{"formula": "amorphous InGaZnO4", "case": "O atom (bonded to 1 Ga and 2 Zn; 3.14 Å from the defect) at an O vacancy with one H 2.2 Å away (charge -1; as H on metal; the missing O was bonded to 1 Ga and 2 Zn; the metals nearest to the vacant site are Zn at 1.6 Å, Ga at 1.7 Å, Zn at 1.7 Å, Zn at 2.7 Å and Zn at 3.3 Å)", "xc": "r2SCAN meta-GGA", "remark": "not checked against measurements; a learned potential made the glass; it may ionize in a larger cell; metals trap two of the electrons, and in HSE06 such forms are almost never as stable as charge +1; without the cell's charged background, about 0.2 eV higher per unit of positive charge; with the core hole its sign may differ", "initial-state ΔBE(O 1s) vs. the O mean in the defect-free film [eV]": -0.29, "initial-state chemical shift of the O 1s XPS binding energy from the same atom's defect-free value [eV]": 0.12}
{"formula": "a-InGaO (In:Ga = 1:5)", "case": "O atom (neighbours Ga at 1.81 Å (which has 4 O), Ga at 1.84 Å (4 O), Ga at 2.06 Å (6 O)), defect-free, quenched sample 3", "xc": "r2SCAN meta-GGA", "remark": "not checked against measurements; a learned potential made the glass", "initial-state ΔBE(O 1s) vs. the O mean in the defect-free film [eV]": 0.09}
{"formula": "amorphous In-Ga oxide (In:Ga = 2:1)", "case": "O atom (bonded to 2 In and 1 Ga; 2.89 Å from the defect) at interstitial H (charge -1; as a hydroxyl; nearest metals Ga at 2.5 Å, In at 2.6 Å, In at 2.7 Å, Ga at 2.8 Å and In at 3.5 Å)", "xc": "r2SCAN meta-GGA", "remark": "not checked against measurements; a learned potential made the glass; it may ionize in a larger cell; metals trap two of the electrons, and in HSE06 such forms are almost never as stable as charge +1; without the cell's charged background, about 0.2 eV higher per unit of positive charge; with the core hole its sign may differ", "initial-state ΔBE(O 1s) vs. the O mean in the defect-free film [eV]": -0.35, "initial-state chemical shift of the O 1s XPS binding energy from the same atom's defect-free value [eV]": -0.22}
{"formula": "a-GaZnO (Ga:Zn = 2:1)", "case": "O atom (bonded to 3 Ga; 2.65 Å from the defect) at an O vacancy holding two H (charge +2; as one H on metal and a hydroxyl; the missing O was bonded to 2 Ga and 1 Zn; nearest metals Zn at 1.7 Å, Ga at 1.8 Å, Ga at 3.1 Å, Ga at 3.3 Å and Ga at 3.3 Å)", "xc": "r2SCAN meta-GGA", "remark": "not checked against measurements; a learned potential made the glass; includes a lasting rearrangement of the glass; without the cell's charged background, about 0.2 eV higher per unit of positive charge; with the core hole its sign may differ", "initial-state ΔBE(O 1s) vs. the O mean in the defect-free film [eV]": 0.36, "initial-state chemical shift of the O 1s XPS binding energy from the same atom's defect-free value [eV]": 0.01}
{"formula": "a-InGaO (In:Ga = 1:2)", "case": "O atom (bonded to 3 Ga; 3.02 Å from the defect) at an O vacancy with two H 3.5 and 4.1 Å away (charge 0; as two H on metals; the missing O was bonded to 1 In and 2 Ga; the metals nearest to the vacant site are Ga at 2.0 Å, In at 2.0 Å, Ga at 2.3 Å, In at 3.0 Å and In at 3.5 Å)", "xc": "r2SCAN meta-GGA", "remark": "not checked against measurements; a learned potential made the glass; with the core hole its sign may differ", "initial-state ΔBE(O 1s) vs. the O mean in the defect-free film [eV]": 0.20, "initial-state chemical shift of the O 1s XPS binding energy from the same atom's defect-free value [eV]": -0.04}
{"formula": "a-GaZnO (Ga:Zn = 1:2)", "case": "O atom (bonded to 1 Ga and 3 Zn; 2.75 Å from the defect) at an O vacancy holding two H (charge 0; as two H on metals; the missing O was bonded to 2 Ga and 1 Zn; nearest metals Zn at 1.7 Å, Ga at 2.3 Å, Ga at 2.3 Å, Zn at 3.4 Å and Ga at 3.4 Å)", "xc": "r2SCAN meta-GGA", "remark": "not checked against measurements; a learned potential made the glass; with the core hole its sign may differ", "initial-state ΔBE(O 1s) vs. the O mean in the defect-free film [eV]": -0.23, "initial-state chemical shift of the O 1s XPS binding energy from the same atom's defect-free value [eV]": -0.13}
{"formula": "a-GaZnO (Ga:Zn = 5:1)", "case": "O atom (bonded to 3 Ga; 2.56 Å from the defect) at an O vacancy with one H 2.2 Å away (charge -1; as H on metal; the missing O was bonded to 2 Ga and 1 Zn; the metals nearest to the vacant site are Ga at 1.6 Å, Ga at 1.7 Å, Zn at 2.4 Å, Ga at 3.0 Å and Ga at 3.1 Å)", "xc": "r2SCAN meta-GGA", "remark": "not checked against measurements; a learned potential made the glass; metals trap two of the electrons; without the cell's charged background, about 0.2 eV higher per unit of positive charge; with the core hole its sign may differ", "initial-state ΔBE(O 1s) vs. the O mean in the defect-free film [eV]": 0.53, "initial-state chemical shift of the O 1s XPS binding energy from the same atom's defect-free value [eV]": 0.09}
{"formula": "In-Ga-Zn oxide (amorphous, 2:3:1 metal atomic ratio)", "case": "O atom (bonded to 1 In, 1 Ga and 2 Zn; 2.39 Å from the defect) at interstitial H (charge +1; as a hydroxyl; nearest metals Zn at 2.5 Å, In at 2.7 Å, Zn at 2.7 Å, In at 2.8 Å and Ga at 3.1 Å)", "xc": "r2SCAN meta-GGA", "remark": "not checked against measurements; a learned potential made the glass; includes a lasting rearrangement of the glass; without the cell's charged background, about 0.2 eV higher per unit of positive charge; with the core hole its sign may differ", "initial-state ΔBE(O 1s) vs. the O mean in the defect-free film [eV]": 0.19, "initial-state chemical shift of the O 1s XPS binding energy from the same atom's defect-free value [eV]": 0.09}
{"formula": "a-InZnO (In:Zn = 2:1)", "case": "O atom (bonded to 2 In and 2 Zn; 3.86 Å from the defect) at interstitial H (charge +1; as a hydroxyl; nearest metals Zn at 2.4 Å, In at 2.6 Å, In at 2.8 Å, In at 2.9 Å and In at 3.0 Å)", "xc": "r2SCAN meta-GGA", "remark": "not checked against measurements; a learned potential made the glass; the structure isn't a minimum in HSE06; without the cell's charged background, about 0.2 eV higher per unit of positive charge; with the core hole its sign may differ", "initial-state ΔBE(O 1s) vs. the O mean in the defect-free film [eV]": -0.12, "initial-state chemical shift of the O 1s XPS binding energy from the same atom's defect-free value [eV]": 0.02}
{"formula": "amorphous Ga-Zn oxide (Ga:Zn = 1:5)", "case": "O atom (neighbours Zn at 1.98 Å (which has 4 O), Zn at 1.98 Å (4 O), Zn at 2.00 Å (4 O), Zn at 2.04 Å (4 O); 2.73 Å from the defect) at an O vacancy holding one H (charge +1; as H on metal; the missing O was bonded to 5 Zn; nearest metals Zn at 1.9 Å, Zn at 2.3 Å, Zn at 2.3 Å, Zn at 2.4 Å and Zn at 2.7 Å)", "xc": "r2SCAN meta-GGA", "remark": "not checked against measurements; a learned potential made the glass; without the cell's charged background, about 0.2 eV higher per unit of positive charge; with the core hole its sign may differ", "initial-state ΔBE(O 1s) vs. the O mean in the defect-free film [eV]": 0.33, "initial-state chemical shift of the O 1s XPS binding energy from the same atom's defect-free value [eV]": 0.45}
{"formula": "amorphous Ga-Zn oxide (Ga:Zn = 1:1)", "case": "O atom (bonded to 1 Ga and 3 Zn; 3.03 Å from the defect) at interstitial H (charge -1; as a hydroxyl; nearest metals Ga at 2.5 Å, Zn at 2.6 Å, Zn at 2.7 Å, Ga at 2.7 Å and Ga at 3.6 Å)", "xc": "r2SCAN meta-GGA", "remark": "not checked against measurements; a learned potential made the glass; metals trap two of the electrons; includes a lasting rearrangement of the glass; without the cell's charged background, about 0.2 eV higher per unit of positive charge; with the core hole its sign may differ", "initial-state ΔBE(O 1s) vs. the O mean in the defect-free film [eV]": 0.89, "initial-state chemical shift of the O 1s XPS binding energy from the same atom's defect-free value [eV]": 0.70}
{"formula": "Ga₂O₃ with an amorphous structure", "case": "O atom (bonded to 3 Ga; 2.65 Å from the defect) at an O vacancy holding one H (charge -1; as H on metal; the missing O was bonded to 3 Ga; nearest metals Ga at 1.6 Å, Ga at 1.9 Å, Ga at 2.1 Å, Ga at 3.2 Å and Ga at 3.4 Å)", "xc": "r2SCAN meta-GGA", "remark": "not checked against measurements; a learned potential made the glass; metals trap two of the electrons; without the cell's charged background, about 0.2 eV higher per unit of positive charge; with the core hole its sign may differ", "initial-state ΔBE(O 1s) vs. the O mean in the defect-free film [eV]": 0.16, "initial-state chemical shift of the O 1s XPS binding energy from the same atom's defect-free value [eV]": -0.05}
{"formula": "In-Ga-Zn oxide (amorphous, 3:1:2 metal atomic ratio)", "case": "O atom (bonded to 1 In and 2 Ga; 3.17 Å from the defect) at an O vacancy holding two H (charge +2; as one H on metal and a hydroxyl; the missing O was bonded to 1 In and 2 Zn; nearest metals Zn at 1.9 Å, Zn at 2.0 Å, In at 2.1 Å, In at 3.3 Å and Ga at 3.4 Å)", "xc": "r2SCAN meta-GGA", "remark": "not checked against measurements; a learned potential made the glass; without the cell's charged background, about 0.2 eV higher per unit of positive charge; with the core hole its sign may differ", "initial-state ΔBE(O 1s) vs. the O mean in the defect-free film [eV]": 0.80, "initial-state chemical shift of the O 1s XPS binding energy from the same atom's defect-free value [eV]": 0.05}
{"formula": "amorphous In-Ga-Zn oxide (In:Ga:Zn = 1:3:2)", "case": "O atom (neighbours Ga at 1.85 Å (which has 4 O), Ga at 1.89 Å (4 O), Ga at 1.98 Å (5 O), In at 2.49 Å (6 O); 2.43 Å from the defect) at an O vacancy (charge +2; the missing O was bonded to 1 In, 2 Ga and 1 Zn; nearest metals In at 2.0 Å, Ga at 2.3 Å, Zn at 2.4 Å, Ga at 2.4 Å and In at 2.7 Å)", "xc": "r2SCAN meta-GGA", "remark": "not checked against measurements; a learned potential made the glass; includes a lasting rearrangement of the glass; without the cell's charged background, about 0.2 eV higher per unit of positive charge; with the core hole its sign may differ", "initial-state ΔBE(O 1s) vs. the O mean in the defect-free film [eV]": 0.78, "initial-state chemical shift of the O 1s XPS binding energy from the same atom's defect-free value [eV]": 0.74}
{"formula": "In-Ga-Zn oxide (amorphous, 2:1:2 metal atomic ratio)", "case": "O atom (bonded to 2 In and 1 Ga; to 1 In, 1 Ga and 1 Zn without the defect; 1.88 Å from the defect) at an O vacancy (charge +2; the missing O was bonded to 2 In and 1 Ga; nearest metals Ga at 2.0 Å, In at 2.2 Å, In at 2.5 Å, Ga at 3.3 Å and Zn at 3.6 Å)", "xc": "r2SCAN meta-GGA", "remark": "not checked against measurements; a learned potential made the glass; includes a lasting rearrangement of the glass; without the cell's charged background, about 0.2 eV higher per unit of positive charge; with the core hole its sign may differ", "initial-state ΔBE(O 1s) vs. the O mean in the defect-free film [eV]": 0.11, "initial-state chemical shift of the O 1s XPS binding energy from the same atom's defect-free value [eV]": 0.48}
{"formula": "a-InZnO (In:Zn = 1:5)", "case": "O atom (bonded to 4 Zn; 3.05 Å from the defect) at interstitial H (charge +1; as a hydroxyl; nearest metals Zn at 2.3 Å, Zn at 2.3 Å, Zn at 2.6 Å, Zn at 2.6 Å and Zn at 2.7 Å)", "xc": "r2SCAN meta-GGA", "remark": "not checked against measurements; a learned potential made the glass; without the cell's charged background, about 0.2 eV higher per unit of positive charge; with the core hole its sign may differ", "initial-state ΔBE(O 1s) vs. the O mean in the defect-free film [eV]": -0.54, "initial-state chemical shift of the O 1s XPS binding energy from the same atom's defect-free value [eV]": -0.03}
{"formula": "In-Ga-Zn oxide (amorphous, 4:2:3 metal atomic ratio)", "case": "O atom (bonded to 3 In and 1 Zn; 3.06 Å from the defect) at an O vacancy holding two H (charge 0; as two H on metals; the missing O was bonded to 1 In, 1 Ga and 2 Zn; nearest metals Ga at 1.6 Å, Zn at 1.9 Å, In at 2.5 Å, Zn at 2.7 Å and Zn at 3.4 Å)", "xc": "r2SCAN meta-GGA", "remark": "not checked against measurements; a learned potential made the glass; with the core hole its sign may differ", "initial-state ΔBE(O 1s) vs. the O mean in the defect-free film [eV]": 0.07, "initial-state chemical shift of the O 1s XPS binding energy from the same atom's defect-free value [eV]": -0.23}
{"formula": "amorphous In-Ga-Zn oxide (In:Ga:Zn = 4:1:1)", "case": "O atom (bonded to 2 In and 1 Ga; 2.85 Å from the defect) at interstitial H (charge -1; as H on metal; nearest metals Zn at 1.7 Å, In at 1.8 Å, Ga at 2.8 Å, In at 3.3 Å and In at 3.4 Å)", "xc": "r2SCAN meta-GGA", "remark": "not checked against measurements; a learned potential made the glass; usually not the lowest form at this charge; without the cell's charged background, about 0.2 eV higher per unit of positive charge; with the core hole its sign may differ", "initial-state ΔBE(O 1s) vs. the O mean in the defect-free film [eV]": -0.34, "initial-state chemical shift of the O 1s XPS binding energy from the same atom's defect-free value [eV]": -0.02}
{"formula": "amorphous In-Ga-Zn oxide (In:Ga:Zn = 1:4:1)", "case": "O atom (neighbours Ga at 1.86 Å (which has 5 O), Ga at 1.89 Å (5 O), In at 2.11 Å (5 O)), defect-free, quenched sample 7", "xc": "r2SCAN meta-GGA", "remark": "not checked against measurements; a learned potential made the glass", "initial-state ΔBE(O 1s) vs. the O mean in the defect-free film [eV]": -0.29}
{"formula": "In-Ga-Zn oxide (amorphous, 3:1:1 metal atomic ratio)", "case": "O atom (bonded to 3 In and 1 Zn; 3.45 Å from the defect) at an O vacancy (charge +2; the missing O was bonded to 3 In; nearest metals In at 2.4 Å, In at 2.5 Å, In at 3.0 Å, Zn at 3.1 Å and In at 3.2 Å)", "xc": "r2SCAN meta-GGA", "remark": "not checked against measurements; a learned potential made the glass; without the cell's charged background, about 0.2 eV higher per unit of positive charge; with the core hole its sign may differ", "initial-state ΔBE(O 1s) vs. the O mean in the defect-free film [eV]": -0.08, "initial-state chemical shift of the O 1s XPS binding energy from the same atom's defect-free value [eV]": 0.13}
{"formula": "a-InZnO (In:Zn = 1:3)", "case": "O atom (bonded to 1 In and 3 Zn; 3.47 Å from the defect) at an O vacancy (charge +2; the missing O was bonded to 4 Zn; nearest metals Zn at 1.5 Å, Zn at 1.9 Å, Zn at 2.8 Å, Zn at 2.9 Å and Zn at 3.0 Å)", "xc": "r2SCAN meta-GGA", "remark": "not checked against measurements; a learned potential made the glass; includes a lasting rearrangement of the glass; without the cell's charged background, about 0.2 eV higher per unit of positive charge; with the core hole its sign may differ", "initial-state ΔBE(O 1s) vs. the O mean in the defect-free film [eV]": 0.00, "initial-state chemical shift of the O 1s XPS binding energy from the same atom's defect-free value [eV]": -0.23}
{"formula": "In-Ga-Zn oxide (amorphous, 2:1:1 metal atomic ratio)", "case": "O atom (bonded to 3 In and 1 Zn; 3.89 Å from the defect) at an O vacancy with one H 2.9 Å away (charge -1; as H on metal; the missing O was bonded to 2 In, 1 Ga and 1 Zn; the metals nearest to the vacant site are Ga at 1.6 Å, In at 1.9 Å, Zn at 2.3 Å, In at 2.3 Å and Zn at 3.0 Å)", "xc": "r2SCAN meta-GGA", "remark": "not checked against measurements; a learned potential made the glass; it may ionize in a larger cell; metals trap two of the electrons, and in HSE06 such forms are almost never as stable as charge +1; without the cell's charged background, about 0.2 eV higher per unit of positive charge; with the core hole its sign may differ", "initial-state ΔBE(O 1s) vs. the O mean in the defect-free film [eV]": -0.19, "initial-state chemical shift of the O 1s XPS binding energy from the same atom's defect-free value [eV]": 0.00}
{"formula": "In₂O₃ with an amorphous structure", "case": "O atom (bonded to 4 In; 3.12 Å from the defect) at interstitial H (charge -1; as a hydroxyl; nearest metals In at 2.5 Å, In at 2.7 Å, In at 2.8 Å, In at 2.9 Å and In at 2.9 Å)", "xc": "r2SCAN meta-GGA", "remark": "not checked against measurements; a learned potential made the glass; it may ionize in a larger cell; metals trap two of the electrons, and in HSE06 such forms are almost never as stable as charge +1; includes a lasting rearrangement of the glass; without the cell's charged background, about 0.2 eV higher per unit of positive charge; with the core hole its sign may differ", "initial-state ΔBE(O 1s) vs. the O mean in the defect-free film [eV]": 0.04, "initial-state chemical shift of the O 1s XPS binding energy from the same atom's defect-free value [eV]": -0.24}
{"formula": "a-InZnO (In:Zn = 1:2)", "case": "O atom (bonded to 3 In and 1 Zn; 3.16 Å from the defect) at an O vacancy (charge +2; the missing O was bonded to 2 In and 2 Zn; nearest metals Zn at 2.1 Å, Zn at 2.3 Å, In at 2.4 Å, In at 2.4 Å and Zn at 2.8 Å)", "xc": "r2SCAN meta-GGA", "remark": "not checked against measurements; a learned potential made the glass; includes a lasting rearrangement of the glass; without the cell's charged background, about 0.2 eV higher per unit of positive charge; with the core hole its sign may differ", "initial-state ΔBE(O 1s) vs. the O mean in the defect-free film [eV]": -0.42, "initial-state chemical shift of the O 1s XPS binding energy from the same atom's defect-free value [eV]": 0.11}
{"formula": "In-Ga-Zn oxide (amorphous, 1:3:6 metal atomic ratio)", "case": "O atom (bonded to 2 Ga and 1 Zn; 2.94 Å from the defect) at an O vacancy with one H 2.3 Å away (charge -1; as H on metal; the missing O was bonded to 1 Ga and 3 Zn; the metals nearest to the vacant site are Ga at 1.5 Å, Zn at 1.7 Å, Zn at 1.7 Å, Zn at 2.6 Å and In at 3.4 Å)", "xc": "r2SCAN meta-GGA", "remark": "not checked against measurements; a learned potential made the glass; metals trap two of the electrons, and in HSE06 such forms are almost never as stable as charge +1; without the cell's charged background, about 0.2 eV higher per unit of positive charge; with the core hole its sign may differ", "initial-state ΔBE(O 1s) vs. the O mean in the defect-free film [eV]": -0.34, "initial-state chemical shift of the O 1s XPS binding energy from the same atom's defect-free value [eV]": -0.15}
{"formula": "amorphous In-Ga-Zn oxide (In:Ga:Zn = 1:1:2)", "case": "O atom (bonded to 2 Ga and 1 Zn; 3.88 Å from the defect) at interstitial H (charge -1; as a hydroxyl; nearest metals Zn at 2.4 Å, Zn at 2.5 Å, Zn at 2.5 Å, Ga at 2.5 Å and Zn at 2.9 Å)", "xc": "r2SCAN meta-GGA", "remark": "not checked against measurements; a learned potential made the glass; it may ionize in a larger cell; metals trap two of the electrons, and in HSE06 such forms are almost never as stable as charge +1; without the cell's charged background, about 0.2 eV higher per unit of positive charge; with the core hole its sign may differ", "initial-state ΔBE(O 1s) vs. the O mean in the defect-free film [eV]": 0.54, "initial-state chemical shift of the O 1s XPS binding energy from the same atom's defect-free value [eV]": 0.01}
{"formula": "a-InZnO (In:Zn = 1:1)", "case": "O atom (bonded to 1 In and 3 Zn; 2.88 Å from the defect) at an O vacancy holding two H (charge 0; as two H on metals; the missing O was bonded to 3 In; nearest metals In at 1.9 Å, In at 2.3 Å, In at 2.4 Å, Zn at 3.2 Å and Zn at 3.3 Å)", "xc": "r2SCAN meta-GGA", "remark": "not checked against measurements; a learned potential made the glass; includes a lasting rearrangement of the glass; with the core hole its sign may differ", "initial-state ΔBE(O 1s) vs. the O mean in the defect-free film [eV]": 0.19, "initial-state chemical shift of the O 1s XPS binding energy from the same atom's defect-free value [eV]": -0.10}
{"formula": "In-Ga-Zn oxide (amorphous, 3:2:1 metal atomic ratio)", "case": "O atom (bonded to 1 In and 2 Ga; 2.96 Å from the defect) at interstitial H (charge -1; as a hydroxyl; nearest metals Ga at 2.6 Å, Ga at 2.6 Å, In at 2.6 Å, Ga at 2.6 Å and In at 2.7 Å)", "xc": "r2SCAN meta-GGA", "remark": "not checked against measurements; a learned potential made the glass; it may ionize in a larger cell; metals trap two of the electrons, and in HSE06 such forms are almost never as stable as charge +1; without the cell's charged background, about 0.2 eV higher per unit of positive charge; with the core hole its sign may differ", "initial-state ΔBE(O 1s) vs. the O mean in the defect-free film [eV]": -0.03, "initial-state chemical shift of the O 1s XPS binding energy from the same atom's defect-free value [eV]": -0.12}
{"formula": "a-InGaO (In:Ga = 1:1)", "case": "O atom (bonded to 1 In and 2 Ga; 2.75 Å from the defect) at an O vacancy holding one H (charge +1; as H on metal; the missing O was bonded to 2 In and 1 Ga; nearest metals Ga at 1.7 Å, In at 2.2 Å, In at 2.3 Å, In at 3.6 Å and In at 3.7 Å)", "xc": "r2SCAN meta-GGA", "remark": "not checked against measurements; a learned potential made the glass; without the cell's charged background, about 0.2 eV higher per unit of positive charge; with the core hole its sign may differ", "initial-state ΔBE(O 1s) vs. the O mean in the defect-free film [eV]": -0.18, "initial-state chemical shift of the O 1s XPS binding energy from the same atom's defect-free value [eV]": -0.21}